First-principles data

nitratine (sodium nitrate), +1.5% shear strain between [0001] and [11-20] by DFT-PBEsol -> E_strained − E_unstrained 0.151 meV per atom, τ 0.213 GPa
MnTiSr2O6 (P4/mmm, no. 123), +2.4% uniaxial strain along [110] by PET-OMat-S (machine-learned potential) (remark: not the ground state) -> E_strained − E_unstrained 5.131 meV per atom, stress along the uniaxial loading direction (positive for tension) 5.592 GPa
filled skutterudite Fe4LaP12, +1% biaxial strain in the (001) plane, other dimensions held by DFT-PBEsol -> E_strained − E_unstrained 3.495 meV per atom, average in-plane normal stress (+ tensile, − compressive) 4.130 GPa
rock-salt ZnO (Fm-3m), +1.5% biaxial strain in the (001) plane by PET-OMAD-S (machine-learned potential) -> E_strained − E_unstrained 2.639 meV per atom, average in-plane normal stress (+ tensile, − compressive) 2.743 GPa
Sc4AlGaN6 (C2/m), +2.4% biaxial strain in the (001) plane by PET-OMat-S (machine-learned potential) -> E_strained − E_unstrained 17.36 meV per atom, average in-plane normal stress (+ tensile, − compressive) 10.32 GPa
Pd2Ni2GeSi3 (Pm), +0.75% uniaxial strain along [001] by MACE-MPA-0 (machine-learned potential) -> E_strained − E_unstrained 0.292 meV per atom, stress along the uniaxial loading direction (positive for tension) 0.920 GPa
rock-salt TiN (Fm-3m), +2% uniaxial strain along [001] by GFN1-xTB (tight binding) -> E_strained − E_unstrained 3.160 meV per atom, stress along the uniaxial loading direction (positive for tension) 5.197 GPa
GeSi2 (P-3m1, no. 164), -1.2% biaxial strain in the (0001) plane by GFN1-xTB (tight binding) -> E_strained − E_unstrained 3.644 meV per atom, average in-plane normal stress (+ tensile, − compressive) -2.181 GPa